Simulation summary

According to DFT-HSE06, a complex of the fluorine interstitial and lanthanum at the hafnium position in m-HfO₂ (remark: F_i can rearrange into a lower defect) has an Eb (La_Hf⁻¹ + Fᵢ⁻¹ -> (La_Hf–Fᵢ)⁻², > 0 is attractive) of 0.54 eV.

At the DFT-HSE06 level, a complex of sulfur at the oxygen position and hafnium at the silicon position in quartz (SiO₂) (#154) (remark: the host may rearrange around Hf_Si–S_O(+2); S_O(+2) may not be converged; the host may rearrange around S_O(+2)) shows an Eb (Hf_Si⁰ + S_O⁺² -> (Hf_Si–S_O)⁺², > 0 is attractive) of 1.72 eV.

At the PBE0 level, a complex of sulfur at the oxygen position and carbon at the oxygen position in monoclinic Ga₂O₃ shows an Eb (C_O⁰ + S_O⁰ -> (C_O–S_O)⁰, > 0 is attractive) of 1.29 eV.

At the DFT-HSE06 level, a complex of the hydrogen interstitial and germanium at the gallium position in GaN shows an Eb (Ge_Ga⁺¹ + Hᵢ⁺¹ -> (Ge_Ga–Hᵢ)⁺², > 0 is attractive) of -0.44 eV and an Eb (Ge_Ga⁺¹ + Hᵢ⁻¹ -> (Ge_Ga–Hᵢ)⁰, > 0 is attractive) of 0.71 eV.

According to DFT-r2SCAN, an oxygen divacancy in α-Al₂O₃ has an Eb (Va_O⁺² + Va_O⁺² -> (Va_O–Va_O)⁺⁴, > 0 is attractive) of -0.73 eV, an Eb (Va_O⁺¹ + Va_O⁺¹ -> (Va_O–Va_O)⁺², > 0 is attractive) of 0.21 eV, an Eb (Va_O⁰ + Va_O⁺¹ -> (Va_O–Va_O)⁺¹, > 0 is attractive) of 0.64 eV, an Eb (Va_O⁰ + Va_O⁰ -> (Va_O–Va_O)⁰, > 0 is attractive) of 0.39 eV, an Eb (Va_O⁻¹ + Va_O⁰ -> (Va_O–Va_O)⁻¹, > 0 is attractive) of 1.17 eV and an Eb (Va_O⁻² + Va_O⁰ -> (Va_O–Va_O)⁻², > 0 is attractive) of 1.55 eV.

According to DFT-HSE06, a complex of a vacant indium site and silicon at the gallium position in InGaZnO₄ (#10) (atomically ordered alloy) (remark: Si_Ga–v_In can rearrange into a lower defect) has an Eb (Si_Ga⁺¹ + Va_In⁻² -> (Si_Ga–Va_In)⁻¹, > 0 is attractive) of 0.80 eV and an Eb (Si_Ga⁺¹ + Va_In⁻³ -> (Si_Ga–Va_In)⁻², > 0 is attractive) of 1.03 eV.

According to DFT-r2SCAN, Ge on Si's site next to interstitial H in β-Si3N4 (P63/m) has an Eb (Ge_Si⁰ + Hᵢ⁺¹ -> (Ge_Si–Hᵢ)⁺¹, > 0 is attractive) of 0.07 eV and an Eb (Ge_Si⁰ + Hᵢ⁻¹ -> (Ge_Si–Hᵢ)⁻¹, > 0 is attractive) of 0.79 eV.

At the DFT-r2SCAN level, a complex of a vacant lanthanum site and fluorine at the oxygen position in hexagonal La₂O₃ (#164) (remark: F_O–v_La can rearrange into a lower defect) shows an Eb (F_O⁺¹ + Va_La⁻³ -> (F_O–Va_La)⁻², > 0 is attractive) of 0.68 eV.

At the DFT-HSE06 level, a complex of strontium at the hafnium position and scandium at the hafnium position in ordered Hf₀.₅Zr₀.₅O₂ (#7) (atomically ordered alloy) (remark: the host may rearrange around Sc_Hf–Sr_Hf(+1); the host may rearrange around Sr_Hf(+1)) shows an Eb (Sc_Hf⁰ + Sr_Hf⁺¹ -> (Sc_Hf–Sr_Hf)⁺¹, > 0 is attractive) of 0.68 eV.

According to DFT-HSE06, a complex of chlorine at the tellurium position and silver at the cadmium position in CdTe has an Eb (Ag_Cd⁻¹ + Cl_Te⁺¹ -> (Ag_Cd–Cl_Te)⁰, > 0 is attractive) of 0.53 eV.

At the DFT-HSE06 level, a complex of the fluorine interstitial and aluminum at the zirconium position in baddeleyite (ZrO₂) (remark: Al_Zr–F_i(0) can rearrange into a lower defect; Al_Zr–F_i can rearrange into a lower defect; the host may rearrange around Al_Zr(+1); F_i(+1) can rearrange into a lower defect; F_i can rearrange into a lower defect) shows an Eb (Fermi level at the host's own trapped hole's level, > 0 is attractive) of 1.31 eV.

At the DFT-r2SCAN level, Al on Si's site next to C on Si's site in 4H-SiC (P63mc) shows an Eb (Al_Si⁻¹ + C_Si⁰ -> (Al_Si–C_Si)⁻¹, > 0 is attractive) of 0.00 eV.

At the DFT-HSE06 level, a complex of the hydrogen interstitial and a platinum substitutional in Si shows an Eb (Pt_Si⁰ + Hᵢ⁺¹ -> (Pt_Si–Hᵢ)⁺¹, > 0 is attractive) of 1.21 eV, an Eb (Pt_Si⁻¹ + Hᵢ⁺¹ -> (Pt_Si–Hᵢ)⁰, > 0 is attractive) of 1.72 eV and an Eb (Pt_Si⁰ + Hᵢ⁻¹ -> (Pt_Si–Hᵢ)⁻¹, > 0 is attractive) of 1.80 eV.

According to DFT-HSE06, a complex of titanium at the indium position and hafnium at the indium position in bixbyite In₂O₃ (#206) has an Eb (Fermi level at the host's own trapped hole's level, > 0 is attractive) of -0.24 eV, an Eb (EF = Ev + Eg/2, > 0 is attractive) of -0.24 eV, an Eb (n-type limit, EF = Ec, > 0 is attractive) of -0.24 eV and an Eb (neutral pair from neutral constituents, > 0 is attractive) of -0.24 eV.

According to DFT-HSE06, a complex of a vacant arsenic site and tellurium at the arsenic position in GaAs (remark: the host may rearrange around Te_As–v_As(0); Te_As–v_As can rearrange into a lower defect; v_As can rearrange into a lower defect) has an Eb (EF = Ev + Eg/2, > 0 is attractive) of 0.43 eV, an Eb (n-type limit, EF = Ec, > 0 is attractive) of 0.63 eV and an Eb (neutral pair from neutral constituents, > 0 is attractive) of 1.37 eV.

According to DFT-r2SCAN, As on Ge's site next to Sb on Ge's site in diamond-cubic Ge (Fd-3m) has an Eb (As_Ge⁺¹ + Sb_Ge⁺¹ -> (As_Ge–Sb_Ge)⁺², > 0 is attractive) of -0.40 eV.

According to DFT-HSE06, a complex of fluorine at the oxygen position and aluminum at the silicon position in HfSiO₄ (#141) has an Eb (Al_Si⁰ + F_O⁺¹ -> (Al_Si–F_O)⁺¹, > 0 is attractive) of 0.67 eV and an Eb (Al_Si⁻¹ + F_O⁺¹ -> (Al_Si–F_O)⁰, > 0 is attractive) of 1.12 eV.